Computed values

At the PET-MAD-S 1.6+D3(BJ) (machine-learned potential) level, Ta2NiS5 in Cmcm shows a volume per atom of 19.6 A^3/atom.
At the DFT-PBE level, Al₃Cu₂Co in P4/mmm shows a density of states within about 0.4 eV of the Fermi energy of 0.317 states/eV per atom, a spin polarisation in the vicinity of the Fermi level of -6.06 % and a largest local magnetic moment (spin contribution) of 0.568 Bohr magnetons.
According to DFT (LDA), a thin film exposing the (001) face of VSi₂ (about 10 Å thick, with Ta for the outermost V) has a density of states within about 0.2 eV of the Fermi energy of 0.642 states/eV per atom.
According to DFT-PBEsol, the (11-20) Cr₃Te₂Se surface in P-6m2 (5.7 Å film) has a work function Φ of 4.25 eV.
According to PET-OMat-S (machine-learned potential), IrTiSi₂ in Pmc2₁ (remark: without LO-TO splitting) has a highest-frequency Γ mode without LO–TO splitting of 468 1/cm.
At the DFT-PBE level, TiHf₄N₅ in I4/mmm shows a density of states within about 0.4 eV of the Fermi energy of 0.334 states/eV per atom.
According to DFT-PBE, Rb2PdBiAs in Amm2 has a volume per atom of 35.9 A^3/atom.
At the DFT (LDA) level, the (010) Sn₄Cu₃Au surface in C2/m (10.7 Å film) shows a density of states within about 0.2 eV of the Fermi energy of 0.400 states/eV per atom.